r²SCAN-D4//ωB97X-D3(BJ) predicts that the gas-phase ligand exchange Pt(CH3)3Cp + SiH2Cl2 → Pt(CH3)2CpCl + SiH2ClCH3 (remark: not checked against measurements) has an enthalpy change from reactants to products at 298 K of 14.8 kJ/mol.
r²SCAN-D4//ωB97X-D3(BJ) gives the gas-phase reaction MoOCl4 + cyclo[OSiH2OSiH2] → MoO(OSiH2OSiH2Cl)Cl3 (second reactant: a molecular model of a siloxane ring of two Si; surface modeled: silica) (remark: not checked against measurements; the new group bends back onto the metal, which a surface may not allow) an enthalpy change from reactants to products at 298 K of -148.1 kJ/mol.
CCSD(T)//PBE0-D3(BJ) predicts that the gas-phase reaction SiH(NMe2)3 + HF → SiHF(NMe2)2 + HNMe2 (remark: not checked against measurements) has a reaction enthalpy change, ΔH_rxn (298 K) of -88.1 kJ/mol.
r²SCAN-D4//PBE0-D3(BJ) predicts that the gas-phase reaction Rh(thd)(cod) + H2 → RhH(cod) + Hthd (cod: 1,5-cyclooctadiene, thd: 2,2,6,6-tetramethyl-3,5-heptanedionato) (remark: not checked against measurements) has a reaction enthalpy change, ΔH_rxn (298 K) of 183.1 kJ/mol.